Sr2Pd12Ga7 (P-6) by r2SCAN meta-GGA => Pd 4d electron count per atom (filled states) 9.3, occupied Pd 4d band centre relative to E<sub>F</sub> -3.18 eV, Ga 4s electron count per atom (filled states) 1.3, occupied Ga 4s band centre relative to E<sub>F</sub> -6.75 eV, Ga 4p electron count per atom (filled states) 2.1, occupied Ga 4p band centre relative to E<sub>F</sub> -3.28 eV
Sr3NbO6 (P21/c) by r2SCAN meta-GGA => elastic stiffness constant C<sub>11</sub> 173 GPa, elastic stiffness constant C<sub>12</sub> 85.5 GPa, elastic stiffness constant C<sub>13</sub> 72.5 GPa, elastic stiffness constant C<sub>22</sub> 174 GPa, elastic stiffness constant C<sub>23</sub> 64.8 GPa, elastic stiffness constant C<sub>33</sub> 155 GPa
Cu6Au8Ga (R-3) by r2SCAN meta-GGA => N_3d(E<sub>F</sub>) of Cu in states/(eV·Cu atom) 0.10, N_5d(E<sub>F</sub>) of Au in states/(eV·Au atom) 0.083, N_4s(E<sub>F</sub>) of Ga in states/(eV·Ga atom) 0.12, N_4p(E<sub>F</sub>) of Ga in states/(eV·Ga atom) 0.49
cubic Mn<sub>2</sub>Te<sub>4</sub>Zn (Fd-3m) by r2SCAN+rVV10 => Te 5p electron count per atom (filled states) 4.7, occupied Te 5p band centre relative to E<sub>F</sub> -2.87 eV